- anatase TiO2 with 2 Hf for Ti in 8 formula units, one quasi-random cell, stress-free, space group C2/m, the ideal anatase cell's axes a ≤ b, single domain at 0 K and fixed strain: DFT (LDA) (remark: the same calculation in r2SCAN+rVV10 missed its lab check; functionals give different space groups) isotropic average of the static dielectric tensor 46.6, static dielectric constant along a 73.3, ε$_{b}$(0) 44.3, static permittivity ε$_{c}$ 22.2
- Y-doped m-Hf$_{0.5}$Zr$_{0.5}$O$_{2}$ (P21/c), 12.5 cat% Y, with 3.12% compensating O vacancies, on a (001) polar-phase template at 0% epitaxial strain, in its own energetically favored orientation, one Hf$_{14}$Zr$_{14}$Y$_{4}$O$_{62}$ quasirandom configuration: DFT (PBEsol) (remark: not checked against measurements) tr(ε^S)/3 (static, relative) 18.9, strain-clamped static relative permittivity normal to the film, longest cell axis out of plane and unique twofold axis in plane 16.5, average ion-clamped dielectric constant ε$_{∞}$ 4.98, lowest principal static κ at fixed strain 16.3, intermediate principal component of the static permittivity tensor (clamped) 19.8, ε$_{max}$^S (static, largest principal value) 20.7
- tetragonal (P42/nmc) ZrO2 with Si on 3.12% of the cation sites and uncompensated vacancies on 1.56% of the O sites, stress-free, one quasi-random Zr31SiO63 cell: hybrid DFT (HSE06) (remark: the same calculation in r2SCAN+rVV10 missed its lab check) tr(ε^S)/3 (static, relative) 43.9, lowest principal static κ at fixed strain 20.5, intermediate principal component of the static permittivity tensor (clamped) 52.9, ε$_{max}$^S (static, largest principal value) 58.4
- tetragonal (P42/nmc) HfO2 with C on 3.12% of the cation sites, stress-free, one quasi-random Hf31CO64 cell: DFT (r2SCAN) (remark: the same calculation in r2SCAN+rVV10 missed its lab check; the tetragonal cell is distorted, and is tetragonal only on average) tr(ε^S)/3 (static, relative) 29.7, lowest principal static κ at fixed strain 18.9, intermediate principal component of the static permittivity tensor (clamped) 32.8, ε$_{max}$^S (static, largest principal value) 37.3
- cerium-doped tetragonal-phase ZrO$_{2}$ (P42/nmc), doping level 9.38% of cation sites, zero pressure, one Zr$_{29}$Ce$_{3}$O$_{64}$ SQS: hybrid DFT (HSE06) (remark: the same calculation in r2SCAN+rVV10 missed its lab check) tr(ε^S)/3 (static, relative) 49.4, lowest principal static κ at fixed strain 20.1, intermediate principal component of the static permittivity tensor (clamped) 62.1, ε$_{max}$^S (static, largest principal value) 65.9
- polar orthorhombic (Pca21) Hf$_{0.5}$Zr$_{0.5}$O$_{2}$ with Lu on 6.25% of the cation sites and compensating vacancies on 1.56% of the O sites, zero pressure, one Hf$_{15}$Zr$_{15}$Lu$_{2}$O$_{63}$ SQS: DFT (r2SCAN) tr(ε^S)/3 (static, relative) 23.3, clamped static relative permittivity along a (long axis) 20.2, low-frequency dielectric constant along [010], clamped cell 24.8, ε$_{33}$^S (static, polar axis c) 24.8
- tin-doped tetragonal-phase HfO$_{2}$ (P42/nmc), doping level 6.25% of cation sites, zero pressure, one Hf$_{30}$Sn$_{2}$O$_{64}$ SQS: DFT (LDA) (remark: the same calculation in r2SCAN+rVV10 missed its lab check; linear only in small fields; functionals disagree widely) tr(ε^S)/3 (static, relative) 66.0, lowest principal static κ at fixed strain 23.7, intermediate principal component of the static permittivity tensor (clamped) 78.6, ε$_{max}$^S (static, largest principal value) 95.6
- TiO$_{2}$ in the rutile structure with Ti partially replaced by In and V (1 and 1, respectively, in 8 formula units), lowest-energy arrangement identified, unstressed, P1, a ≤ b in the ideal rutile setting, single-domain constant-strain response at 0 K: DFT (PBEsol) (remark: the same calculation in r2SCAN+rVV10 missed its lab check; the cell is polar, so this may be a frozen ferroelectric's response; undoped rutile TiO2 comes out much too soft) isotropic average of the static dielectric tensor 63.2, static dielectric constant along a 59.8, ε$_{b}$(0) 58.7, static permittivity ε$_{c}$ 71.2
- perovskite-type KNbO$_{3}$, epitaxial (001) film at -3% misfit strain, P4mm symmetry, a$_{pc}$ ≤ b$_{pc}$, single-domain state at 0 K, strain held fixed: r2SCAN+rVV10 with PBEsol's Born charges and ε∞ (remark: this method missed its lab check; the cell is polar, so this may be a frozen ferroelectric's response) isotropic average of the static dielectric tensor 69.5, zero-frequency dielectric constant for E ⊥ film plane 11.7, static dielectric constant along a 98.3, ε$_{b}$(0) 98.3, static permittivity ε$_{c}$ 11.7
- t-Hf$_{0.75}$Zr$_{0.25}$O$_{2}$:Al (P42/nmc) with 12.5% Al on the cation sublattice and 3.12% charge-compensating V_O on the O sublattice, zero pressure, one Hf$_{21}$Zr$_{7}$Al$_{4}$O$_{62}$ SQS: DFT (r2SCAN) (remark: the same calculation in r2SCAN+rVV10 missed its lab check; the tetragonal cell is distorted, and is tetragonal only on average) tr(ε^S)/3 (static, relative) 33.6, lowest principal static κ at fixed strain 18.8, intermediate principal component of the static permittivity tensor (clamped) 29.5, ε$_{max}$^S (static, largest principal value) 52.4
- periodic (001) heterostructure of alternating B1-phase MgO and BeO layers, 7 and 1 cation planes in turn, stress-free, space group P21, pseudocubic axes a ≤ b, single domain at 0 K and fixed strain: r2SCAN+rVV10 with PBEsol's Born charges and ε∞ (remark: not checked against measurements; functionals give different space groups; r2SCAN+rVV10 misses the rise in permittivity seen in real (Be,Mg)O films) isotropic average of the static dielectric tensor 9.84, out-of-plane static relative permittivity 10.9, static dielectric constant along a 9.23, ε$_{b}$(0) 9.42, static permittivity ε$_{c}$ 10.9
- Ce-alloyed polar Pca2₁ Hf$_{0.5}$Zr$_{0.5}$O$_{2}$ with Ce on 6.25% of cation sites, zero pressure, one Hf$_{15}$Zr$_{15}$Ce$_{2}$O$_{64}$ SQS: hybrid DFT (HSE06) tr(ε^S)/3 (static, relative) 23.9, clamped static relative permittivity along a (long axis) 20.5, low-frequency dielectric constant along [010], clamped cell 25.6, ε$_{33}$^S (static, polar axis c) 25.5
- Ba/W co-doped tetragonal ZrO$_{2}$ (P42/nmc) with 6.25% Ba and 6.25% W on the cation sites, zero pressure, one Zr$_{28}$Ba$_{2}$W$_{2}$O$_{64}$ SQS: DFT (r2SCAN) (remark: the same calculation in r2SCAN+rVV10 missed its lab check; the tetragonal cell is distorted, and is tetragonal only on average) tr(ε^S)/3 (static, relative) 41.0, lowest principal static κ at fixed strain 23.9, intermediate principal component of the static permittivity tensor (clamped) 45.4, ε$_{max}$^S (static, largest principal value) 53.8
- polar orthorhombic (Pca21) ZrO2 with Sr on 3.12% of the cation sites and Mo on 3.12% of the cation sites, stress-free, one quasi-random Zr30SrMoO64 cell: hybrid DFT (HSE06) tr(ε^S)/3 (static, relative) 27.4, clamped static relative permittivity along a (long axis) 21.7, low-frequency dielectric constant along [010], clamped cell 29.8, ε$_{33}$^S (static, polar axis c) 30.5
- polar o-phase of ZrO$_{2}$ (Pca2₁), (111) film, biaxial in-plane strain of +2%: DFT (r2SCAN) (remark: not checked against measurements) tr(ε^S)/3 (static, relative) 28.8, ε$_{⊥}$ (static, normal to the film plane, fixed strain) 27.6, average ion-clamped dielectric constant ε$_{∞}$ 5.02, clamped static relative permittivity along a (long axis) 22.6, low-frequency dielectric constant along [010], clamped cell 31.6, ε$_{33}$^S (static, polar axis c) 32.1
- Nd-doped m-HfO$_{2}$ (P21/c), 18.8 cat% Nd, with 4.69% compensating O vacancies, zero pressure, one Hf$_{26}$Nd$_{6}$O$_{61}$ SQS: r2SCAN+rVV10 tr(ε^S)/3 (static, relative) 18.5, lowest principal static κ at fixed strain 16.3, intermediate principal component of the static permittivity tensor (clamped) 18.6, ε$_{max}$^S (static, largest principal value) 20.6
- tetragonal ZrO$_{2}$ (P42/nmc) with cation sites 6.25% occupied by Sc and O sites 1.56% vacant for compensation and 1.56% vacant uncompensated, zero pressure, one Zr$_{30}$Sc$_{2}$O$_{62}$ SQS: r2SCAN+rVV10 (remark: this method missed its lab check) tr(ε^S)/3 (static, relative) 42.7, lowest principal static κ at fixed strain 20.1, intermediate principal component of the static permittivity tensor (clamped) 52.6, ε$_{max}$^S (static, largest principal value) 55.5
- monoclinic P21/c ZrO$_{2}$ doped with 6.25% Ce on the cation sites, on a (001) polar-phase template at -2% epitaxial strain, in its own energetically favored orientation, one Zr$_{30}$Ce$_{2}$O$_{64}$ quasirandom configuration: DFT (LDA) (remark: not checked against measurements) tr(ε^S)/3 (static, relative) 19.4, strain-clamped static relative permittivity normal to the film, longest cell axis out of plane and unique twofold axis in plane 16.6, average ion-clamped dielectric constant ε$_{∞}$ 5.47, lowest principal static κ at fixed strain 16.4, intermediate principal component of the static permittivity tensor (clamped) 20.1, ε$_{max}$^S (static, largest principal value) 21.6
- Y-doped m-ZrO$_{2}$ (P21/c), 18.8 cat% Y, with 4.69% compensating O vacancies, zero pressure, one Zr$_{26}$Y$_{6}$O$_{61}$ SQS: DFT (LDA) tr(ε^S)/3 (static, relative) 18.4, average ion-clamped dielectric constant ε$_{∞}$ 5.00, lowest principal static κ at fixed strain 16.4, intermediate principal component of the static permittivity tensor (clamped) 18.8, ε$_{max}$^S (static, largest principal value) 20.0
- t-phase (P42/nmc) ZrO$_{2}$ with Al and Si dopants on 6.25% and 3.12% of the cation sites and compensating vacancies on 1.56% of the O sublattice, zero pressure, one Zr$_{29}$Al$_{2}$SiO$_{63}$ SQS: DFT (r2SCAN) (remark: the same calculation in r2SCAN+rVV10 missed its lab check; the tetragonal cell is distorted, and is tetragonal only on average; the cell is held, and may deform if free) tr(ε^S)/3 (static, relative) 37.0, lowest principal static κ at fixed strain 21.0, intermediate principal component of the static permittivity tensor (clamped) 37.0, ε$_{max}$^S (static, largest principal value) 53.0
- monoclinic P21/c phase of HfO$_{2}$ with 1.56% uncompensated vacancies on the O sublattice, coherent with the polar phase's (001) plane at +2% biaxial strain, in its own energetically preferred orientation, Hf$_{32}$O$_{63}$ simulation cell: DFT (r2SCAN) (remark: not checked against measurements) tr(ε^S)/3 (static, relative) 17.6, static permittivity normal to the film at fixed strain, with its long axis in the film's plane and its twofold axis in the film's plane 20.2, average ion-clamped dielectric constant ε$_{∞}$ 4.68, lowest principal static κ at fixed strain 14.8, intermediate principal component of the static permittivity tensor (clamped) 17.8, ε$_{max}$^S (static, largest principal value) 20.3
- monoclinic (P21/c) Hf$_{0.5}$Zr$_{0.5}$O$_{2}$ where Al and Ge occupy 6.25% and 3.12% of the cation sites and compensating vacancies occupy 1.56% of the O sites, zero pressure, one Zr$_{15}$Hf$_{14}$Al$_{2}$GeO$_{63}$ SQS: r2SCAN+rVV10 tr(ε^S)/3 (static, relative) 18.4, lowest principal static κ at fixed strain 15.9, intermediate principal component of the static permittivity tensor (clamped) 18.7, ε$_{max}$^S (static, largest principal value) 20.5
- Lu-doped m-ZrO$_{2}$ (P21/c), 6.25 cat% Lu, with 1.56% compensating O vacancies, zero pressure, one Zr$_{30}$Lu$_{2}$O$_{63}$ SQS: DFT (LDA) tr(ε^S)/3 (static, relative) 19.0, lowest principal static κ at fixed strain 15.8, intermediate principal component of the static permittivity tensor (clamped) 19.8, ε$_{max}$^S (static, largest principal value) 21.5
- rutile TiO2 with 1 Al for Ti and 1 Ta for Ti in 8 formula units, lowest arrangement found, (110) film clamped to the lattice of MoO2, space group Cm, the ideal rutile cell's axes a ≤ b, single domain at 0 K and fixed strain: r2SCAN+rVV10 with PBEsol's Born charges and ε∞ (remark: this method missed its lab check; for one orientation of the dopants; the cell is polar, so this may be a frozen ferroelectric's response; undoped rutile TiO2 comes out much too soft) isotropic average of the static dielectric tensor 59.7, zero-frequency dielectric constant for E ⊥ film plane 79.3, static dielectric constant along a 58.9, ε$_{b}$(0) 58.9, static permittivity ε$_{c}$ 61.4
- t-ZrO$_{2}$ (space group P42/nmc) with uncompensated vacancies on 6.25% of the O sublattice, fully relaxed Zr$_{32}$O$_{60}$ supercell: DFT (PBEsol) (remark: the same calculation in r2SCAN+rVV10 missed its lab check) tr(ε^S)/3 (static, relative) 48.0, lowest principal static κ at fixed strain 20.8, intermediate principal component of the static permittivity tensor (clamped) 61.1, ε$_{max}$^S (static, largest principal value) 62.0
- K-doped m-ZrO$_{2}$ (P21/c), 6.25 cat% K, with 4.69% compensating O vacancies, zero pressure, one Zr$_{30}$K$_{2}$O$_{61}$ SQS: hybrid DFT (HSE06) tr(ε^S)/3 (static, relative) 19.2, lowest principal static κ at fixed strain 16.4, intermediate principal component of the static permittivity tensor (clamped) 20.4, ε$_{max}$^S (static, largest principal value) 20.8
- perovskite-type BaTiO$_{3}$, (001) film at +2% biaxial strain, space group Amm2, pseudocubic axes a ≤ b, single domain at 0 K and fixed strain: DFT (LDA) (remark: the same calculation in r2SCAN+rVV10 missed its lab check; the cell is polar, so this may be a frozen ferroelectric's response) isotropic average of the static dielectric tensor 59.2, zero-frequency dielectric constant for E ⊥ film plane 108, static dielectric constant along a 35.0, ε$_{b}$(0) 35.0, static permittivity ε$_{c}$ 108
- monoclinic (P21/c) ZrO$_{2}$ where Y and Ge occupy 12.5% and 6.25% of the cation sites and compensating vacancies occupy 3.12% of the O sites, zero pressure, one Zr$_{26}$Y$_{4}$Ge$_{2}$O$_{62}$ SQS: DFT (LDA) tr(ε^S)/3 (static, relative) 18.3, lowest principal static κ at fixed strain 16.2, intermediate principal component of the static permittivity tensor (clamped) 18.7, ε$_{max}$^S (static, largest principal value) 20.1
- t-Hf$_{0.5}$Zr$_{0.5}$O$_{2}$:Ba (P42/nmc) with 9.38% Ba on the cation sublattice and 4.69% charge-compensating V_O on the O sublattice, zero pressure, one Zr$_{15}$Hf$_{14}$Ba$_{3}$O$_{61}$ SQS: DFT (r2SCAN) (remark: the same calculation in r2SCAN+rVV10 missed its lab check; the tetragonal cell is distorted, and is tetragonal only on average) tr(ε^S)/3 (static, relative) 33.1, lowest principal static κ at fixed strain 25.3, intermediate principal component of the static permittivity tensor (clamped) 32.1, ε$_{max}$^S (static, largest principal value) 42.0
- t-HfO$_{2}$:Cr (P42/nmc) with 12.5% Cr on the cation sublattice and 3.12% charge-compensating V_O on the O sublattice, zero pressure, one Hf$_{28}$Cr$_{4}$O$_{62}$ SQS: hybrid DFT (HSE06) (remark: the same calculation in r2SCAN+rVV10 missed its lab check; the tetragonal cell is distorted, and is tetragonal only on average) tr(ε^S)/3 (static, relative) 25.1, lowest principal static κ at fixed strain 19.8, intermediate principal component of the static permittivity tensor (clamped) 26.1, ε$_{max}$^S (static, largest principal value) 29.5
- Ruddlesden-Popper Sr4Ti3O10, (001) film at -3% biaxial strain, space group Cmce, the ideal Ruddlesden-Popper cell's axes a ≤ b, single domain at 0 K and fixed strain: r2SCAN+rVV10 with PBEsol's Born charges and ε∞ (remark: this method missed its lab check; the Ruddlesden-Popper cell can't hold tilts that may lower it) isotropic average of the static dielectric tensor 63.2, zero-frequency dielectric constant for E ⊥ film plane 63.1, static dielectric constant along a 63.2, ε$_{b}$(0) 63.2, static permittivity ε$_{c}$ 63.1
- monoclinic P21/c ZrO$_{2}$ doped with 12.5% Si on the cation sites, zero pressure, one Zr$_{28}$Si$_{4}$O$_{64}$ SQS: DFT (LDA) (remark: a more distorted form of the stress-free monoclinic phase is lower) tr(ε^S)/3 (static, relative) 19.7, lowest principal static κ at fixed strain 16.3, intermediate principal component of the static permittivity tensor (clamped) 19.9, ε$_{max}$^S (static, largest principal value) 22.9